First-principles data

When Mg$_{3}$Ru$_{2}$PdSn$_{3}$ in P-62m is calculated with r2SCAN, the ε′(633 nm) is 0.88 and the imaginary part of the dielectric function at 633 nm is 15.
We ran r2SCAN on MgPt$_{12}$B$_{4}$ in Im-3 and found that its ε′(633 nm) is -4.8 and its imaginary part of the dielectric function at 633 nm is 27.
When Sc$_{2}$WFe$_{3}$ in P6$_{3}$/mmc is calculated with r2SCAN, the ε′(633 nm) is -3.4 and the imaginary part of the dielectric function at 633 nm is 20.
When Y$_{3}$Mg$_{3}$IrPtCu in P-6 is calculated with r2SCAN, the ε′(633 nm) is -6.6 and the imaginary part of the dielectric function at 633 nm is 20.
When SrCa2InO in P4/mmm is calculated with r2SCAN+rVV10, the ε′(633 nm) is 7.3 and the imaginary part of the dielectric function at 633 nm is 7.2.
When WAs2 in Cmc21 is calculated with r2SCAN, the ε′(633 nm) is 13 and the imaginary part of the dielectric function at 633 nm is 19.
When Zr4CoRu3 in P4/mmm is calculated with r2SCAN, the ε′(633 nm) is 5.9 and the imaginary part of the dielectric function at 633 nm is 22.
When Ca$_{2}$GaSi$_{2}$ in C2/m is calculated with r2SCAN, the ε′(633 nm) is 8.7 and the imaginary part of the dielectric function at 633 nm is 10.
When Th2NbB6C3 in P6/mmm is calculated with r2SCAN, the ε′(633 nm) is 1.7 and the imaginary part of the dielectric function at 633 nm is 17.
We ran r2SCAN on ordered Ba$_{0.5}$Ca$_{0.5}$Pd$_{2}$In in P-6m2 and found that its ε′(633 nm) is -3.0 and its imaginary part of the dielectric function at 633 nm is 8.1.
We ran r2SCAN on Er$_{2}$Ni$_{12}$As$_{7}$ in P-6 and found that its ε′(633 nm) is 0.11 and its imaginary part of the dielectric function at 633 nm is 16.
When Ti$_{5}$NiPd$_{4}$ in P4/mmm is calculated with r2SCAN, the ε′(633 nm) is -3.7 and the imaginary part of the dielectric function at 633 nm is 15.
We ran r2SCAN on copper diselenide (CuSe$_{2}$) in P6$_{3}$/mmc and found that its ε′(633 nm) is 3.3 and its imaginary part of the dielectric function at 633 nm is 16.
We ran r2SCAN on SrLa$_{2}$Au$_{6}$ in P6/mmm and found that its ε′(633 nm) is -5.5 and its imaginary part of the dielectric function at 633 nm is 9.1.
When Sc2Ru5B2As in P4/mbm is calculated with r2SCAN, the ε′(633 nm) is 9.3 and the imaginary part of the dielectric function at 633 nm is 19.
When Ba$_{3}$PdCu in P2$_{1}$/m is calculated with r2SCAN, the ε′(633 nm) is -3.6 and the imaginary part of the dielectric function at 633 nm is 11.
When Mg3CuAg4 in I4/mmm is calculated with r2SCAN, the ε′(633 nm) is -12 and the imaginary part of the dielectric function at 633 nm is 4.6.
We ran r2SCAN on Ti$_{4}$InC$_{2}$Se in P-6m2 and found that its ε′(633 nm) is 4.1 and its imaginary part of the dielectric function at 633 nm is 19.
We ran r2SCAN+rVV10 on CuSbAs2 in I-42d and found that its ε′(633 nm) is 8.5 and its imaginary part of the dielectric function at 633 nm is 17.
When Y$_{3}$Ru$_{2}$Zn$_{4}$ in C2/m is calculated with r2SCAN, the ε′(633 nm) is -3.5 and the imaginary part of the dielectric function at 633 nm is 22.
When YRhP in P2$_{1}$3 is calculated with r2SCAN, the ε′(633 nm) is 5.5 and the imaginary part of the dielectric function at 633 nm is 20.
We ran r2SCAN on Ag2ZnAl in P4/mmm and found that its ε′(633 nm) is -9.3 and its imaginary part of the dielectric function at 633 nm is 26.
We ran r2SCAN on La$_{2}$RhAgIn in P2$_{1}$/m and found that its ε′(633 nm) is 1.0 and its imaginary part of the dielectric function at 633 nm is 17.
We ran r2SCAN on ZnSi$_{2}$P$_{3}$ in Imm2 and found that its ε′(633 nm) is 8.2 and its imaginary part of the dielectric function at 633 nm is 2.5.
When Ir2MoGa in P4/mmm is calculated with r2SCAN, the ε′(633 nm) is 6.5 and the imaginary part of the dielectric function at 633 nm is 42.
When Zr$_{3}$Rh$_{4}$ in R-3 is calculated with r2SCAN, the ε′(633 nm) is 3.2 and the imaginary part of the dielectric function at 633 nm is 23.
We ran r2SCAN on Ag$_{2}$AsS$_{2}$ in C2/m and found that its ε′(633 nm) is 5.2 and its imaginary part of the dielectric function at 633 nm is 3.6.
We ran r2SCAN on LaCo$_{2}$BP in I4mm and found that its ε′(633 nm) is 2.4 and its imaginary part of the dielectric function at 633 nm is 20.
When BaAu$_{11}$Ge in C2/m is calculated with r2SCAN, the ε′(633 nm) is -11 and the imaginary part of the dielectric function at 633 nm is 15.
When LaAlSi in I-4m2 is calculated with r2SCAN, the ε′(633 nm) is -0.19 and the imaginary part of the dielectric function at 633 nm is 16.
When Sr$_{2}$RhPtIn$_{4}$ in Amm2 is calculated with r2SCAN, the ε′(633 nm) is -2.3 and the imaginary part of the dielectric function at 633 nm is 12.
When CuNiTe$_{4}$ in C2/m is calculated with r2SCAN, the ε′(633 nm) is -16 and the imaginary part of the dielectric function at 633 nm is 18.